With r2SCAN+rVV10, we obtain for CdGaON in Pca21 a calculated density of 6.62 g/cm^3, an energy relative to competing phases of 49 meV per atom and an E_coh per atom of 3.98 eV atom⁻¹.
With DFT (r2SCAN), we obtain for Cu6TaNbTe8 in P-4m2 a calculated density of 6.57 g/cm^3, an energy relative to competing phases of 0 meV per atom and an E_coh per atom of 3.84 eV atom⁻¹.
With DFT (r2SCAN), we obtain for Mg1 Nb1 Ru2 in P4/mmm a calculated density of 8.63 g/cm^3, an energy relative to competing phases of -12 meV per atom, an E_coh per atom of 5.50 eV atom⁻¹ and a N(EF) of 0.44 per eV per atom.
Calculations on Cu1 Sc2 Se4 in Fd3̄m with DFT (r2SCAN) yield a calculated density of 4.84 g/cm^3, an energy relative to competing phases of 51 meV per atom, an E_coh per atom of 4.57 eV atom⁻¹ and a N(EF) of 0.38 per eV per atom.
With r2SCAN+rVV10, we obtain for As1 Bi3 Ga4 in P4̄3m a calculated density of 7.00 g/cm^3, an energy relative to competing phases of 47 meV per atom, an E_coh per atom of 2.92 eV atom⁻¹ and a N(EF) of 0.03 per eV per atom.